Simulation summary

With HSE06@PBE, we obtain for rhombohedral ordered Ba0.5Sr0.5ZrO3 (R3m) (+0.75% biaxial strain in the (0001) plane) a calculated smallest direct gap of 5.129 eV.

Calculations on orthorhombic ordered Sn0.5Ge0.5O2 (Cmmm) (+3% uniaxial strain along [001]) with DFT (LDA) yield a volume of 10.6 Å³/atom.

Calculations on orthorhombic Sc3YAl2N6 (Pmm2) with DFT (r2SCAN) yield a formation energy of -1.76 eV/atom.

Calculations on Na2Sn2O3 (R-3m) with DFT-PBE yield an elastic constant C13 of 9.94 GPa, an elastic constant C33 of 71.89 GPa, an elastic constant C44 of 13.97 GPa, a Poisson's ratio (Hill average) of 0.245, a longitudinal speed of sound in a polycrystal of 3.976 km/s and a transverse speed of sound in a polycrystal of 2.311 km/s.

With DFT-PBEsol, we obtain for trigonal ordered W0.5Mo0.5N (P-3m1) an elastic Debye temperature of 677.8 K.

With DFT-PBE, we obtain for MgZnW2O8 (P2) a volume of 11.4 Å³/atom.

With DFT-PBEsol, we obtain for rhombohedral ordered InGa0.5Al0.5O3 (R3) (+3% uniaxial strain along [11-20]) a calculated smallest direct gap of 1.994 eV.

With hybrid DFT (HSE06), we obtain for tetragonal BaSn2PAs (P4mm) (on the lattice of BaZn2PAs) a calculated band gap of 0.00 eV.